* In3AlAs4 (P-43m), interstitial Au, an ordered alloy, in the growth that favours it most, with chemical potentials relative to the elements of 0 eV for Au: r2SCAN+rVV10 with HSE06 band edges + a hydrogenic model with r2SCAN's band mass (remark: a lower state may be missing; not checked against measurements) formation energy with Fermi level at valence band top (charge 0) 2.04 eV